RbTaN2 in I-42d / DFT (r2SCAN) / ΔH_f -1.11 eV per atom
La4SiAs2S in P2/m / r2SCAN+rVV10 / ΔH_f -1.72 eV per atom
C14H18Cu2N2O14 in P-1 / r2SCAN+rVV10 / ΔH_f -0.66 eV per atom
Ru2MoGa in P4/mmm / DFT (r2SCAN) / ΔH_f -0.21 eV per atom
Sc3PtIn3Sn2 in P-62m / DFT (r2SCAN) / ΔH_f -0.62 eV per atom
Rb3KCu2P2 in Pm / r2SCAN+rVV10 / ΔH_f -0.40 eV per atom
ScTaN2 in R3m / DFT (r2SCAN) / ΔH_f -1.76 eV per atom
Ho3Mn3Ga2Si in P-62m / DFT (r2SCAN) / ΔH_f -0.55 eV per atom
La5PTe5 in C2/m / r2SCAN+rVV10 / ΔH_f -1.84 eV per atom
AgGa3Al6 in Cmc21 / DFT (r2SCAN) / ΔH_f 0.11 eV per atom
Ag3Mg2USe6 in C2/m / DFT (r2SCAN) / ΔH_f -0.92 eV per atom
CaCu5Ga7 in Imm2 / DFT (r2SCAN) / ΔH_f -0.22 eV per atom
AuBS2 in C2/c / r2SCAN+rVV10 / ΔH_f -0.26 eV per atom
C30H39N3O7 in P1 / r2SCAN+rVV10 / ΔH_f -0.25 eV per atom
C13H11ClO3 in P21 / r2SCAN+rVV10 / ΔH_f -0.18 eV per atom
Y3AlVS7 in P63 / DFT (r2SCAN) / ΔH_f -2.00 eV per atom